Computed values

Neutral Cu in an interstitial position in monoclinic BaCO$_3$ (calculated in a cell of 40 atoms) was studied in vdW-DF2, where its net spin moment of the cell equals 1 μB and its largest spin moment on one atom equals 0.458 μB.
Within GGA-PBEsol, MnAl (space group Pm-3m) (remark: doubtful) is found to have a net spin moment of the cell of 29.55 μB.
Within GGA-PBEsol, Mn substituting for Si (site 5 of 6) in SnGe3Si3 (space group Cm) (1 in 18) (remark: doubtful: the moment doesn't fit the electron count, so bands are partly filled on this k-mesh) is found to have a net spin moment of the cell of 3.444 μB and a largest spin moment on one atom of 3.337 μB.
Within GGA-PBEsol, Ir-site Ti in potassium sodium iridium hydride (K$_2$NaIrH$_6$) (space group Fm$\bar{3}$m) (on 1 of 4 sublattice sites) is found to have a net spin moment of the cell of 1 μB and a largest spin moment on one atom of 0.616 μB.
Within GGA-PBEsol, a neutral Cu-on-Fe antisite in Cu2FeSiSe4 (space group Fmm2) (32-atom cell) (remark: doubtful: the moment doesn't fit the electron count, so bands are partly filled on this k-mesh) is found to have a net spin moment of the cell of 3.566 μB and a largest spin moment on one atom of 3.052 μB.
Neutral Co on the La site in lanthanum cobalt nickel nitride (La$_2$CoNiN) (space group P4/mmm) (calculated in a cell of 30 atoms) was studied in HSE06, where its net spin moment of the cell equals 11.7 μB and its largest spin moment on one atom equals 2.225 μB.
Within rVV10, a neutral Cu interstitial in BaP2O4H4 (space group Ccce) (44-atom cell) is found to have a net spin moment of the cell of 1 μB and a largest spin moment on one atom of 0.107 μB.
Within OFR2, a neutral Te vacancy (site 2 of 3) in W2Mo2S5Te3 (space group P3m1) (48-atom cell) is found to have a net spin moment of the cell of 0.083 μB and a largest spin moment on one atom of 0.028 μB.
A neutral La vacancy (site 2 of 3) in lanthanum yttrium oxide (La$_3$YO$_6$) (space group P$\bar{6}$m2) (calculated in a cell of 30 atoms) was studied in GGA-PBEsol (remark: doubtful: the moment doesn't fit the electron count, so bands are partly filled on this k-mesh), where its net spin moment of the cell equals 2.458 μB and its largest spin moment on one atom equals 0.203 μB.
A W(Zn) center in stannite CZGeS (space group I-42m) (site fraction 1/4) was studied in GGA-PBEsol (remark: doubtful: the moment doesn't fit the electron count, so bands are partly filled on this k-mesh), where its net spin moment of the cell equals 0.655 μB and its largest spin moment on one atom equals 0.247 μB.
A neutral O vacancy (4-fold site) in strontium chromium tantalum oxide (Sr$_2$CrTaO$_6$) (space group I4/m) (calculated in a cell of 30 atoms) was studied in GGA-PBEsol (remark: not the ground state), where its net spin moment of the cell equals 9 μB and its largest spin moment on one atom equals 2.574 μB.
Within r²SCAN, a neutral Zn vacancy (site 5 of 5) in CdZn$_5$SSe$_5$ (space group Cm) (calculated in a cell of 36 atoms) (remark: doubtful: the moment doesn't fit the electron count, so bands are partly filled on this k-mesh) is found to have a net spin moment of the cell of 1 μB and a largest spin moment on one atom of 0.169 μB.
Within GGA-PBEsol, the neutral Cl self-interstitial in silver thallium chromium chloride (AgTl$_2$CrCl$_6$) (space group C2/m) (calculated in a cell of 30 atoms) is found to have a net spin moment of the cell of 8 μB and a largest spin moment on one atom of 2.543 μB.
Within vdW-DF-cx, Mn substituting for Cu in Cu2CoSnS4 (space group I-42m) (1 in 8) (remark: doubtful: the moment doesn't fit the electron count, so bands are partly filled on this k-mesh) is found to have a net spin moment of the cell of 4.672 μB and a largest spin moment on one atom of 4.143 μB.
Within r²SCAN, Ge-site As (site 4 of 5) in tin germanide (SnGe$_5$) (space group P6$_3$mc) (on 1 of 40 sublattice sites) (remark: doubtful: the moment doesn't fit the electron count, so bands are partly filled on this k-mesh) is found to have a net spin moment of the cell of 0.509 μB and a largest spin moment on one atom of 0.031 μB.
Sr substituting for Zr in orthorhombic CaZrO3 (space group Pnma) (1 in 8) was studied in GGA-PBEsol, where its net spin moment of the cell equals 2 μB and its largest spin moment on one atom equals 0.416 μB.
Br-site Cl in VBr$_2$I (space group Cmcm) (on 1 of 16 sublattice sites) was studied in r2SCAN+D3(BJ), where its net spin moment of the cell equals 16 μB and its largest spin moment on one atom equals 1.944 μB.
Vanadium-site Fe in vanadium molybdenum oxide (VMoO$_5$) (space group P4/n) (on 1 of 4 sublattice sites) was studied in optB88-vdW (remark: doubtful: the moment doesn't fit the electron count, so bands are partly filled on this k-mesh), where its net spin moment of the cell equals 6.838 μB and its largest spin moment on one atom equals 3.786 μB.
Within optB86b-vdW, Sr-site Ir in strontium copper oxide (SrCu$_2$O$_2$) (space group I4$_1$/amd) (doped with 25% iridium) is found to have a net spin moment of the cell of 2.963 μB and a largest spin moment on one atom of 1.498 μB.
Si-site Bi in CaSiN$_2$ (space group I$\bar{4}$2d) (on 1 of 16 sublattice sites) was studied in r²SCAN, where its net spin moment of the cell equals 1 μB and its largest spin moment on one atom equals 0.163 μB.
A neutral Ga vacancy (site 3 of 3) in gallium aluminum nitride (Ga$_3$AlN$_4$) (space group R3m) (calculated in a cell of 32 atoms) was studied in revTPSS, where its net spin moment of the cell equals 3 μB and its largest spin moment on one atom equals 0.518 μB.
Within GGA-PBEsol, In-site Ni in wurtzite InP (space group P6$_3$mc) (on 1 of 18 sublattice sites) (remark: doubtful) is found to have a net spin moment of the cell of 0.999 μB and a largest spin moment on one atom of 0.409 μB.
Se substituting for Ga in wurtzite GaN (space group P63mc) (1 in 18) was studied in LDA, where its net spin moment of the cell equals 1 μB and its largest spin moment on one atom equals 0.457 μB.
Te substituting for P in PuP (space group Fm-3m) (1 in 16) was studied in HSE06, where its net spin moment of the cell equals 79.72 μB and its largest spin moment on one atom equals 4.936 μB.